DFT results

1. černýite (CCdTS), +2.4% uniaxial strain along [100]: hybrid DFT (HSE06) calculated band-gap energy 1.15 eV [experimental value: unstrained Cu2CdSnS4 (tetragonal, I-42m): band gap = 1.39 eV]
2. MoWO₆ (Pma2): DFT (PBEsol) volume 14.0 A^3/atom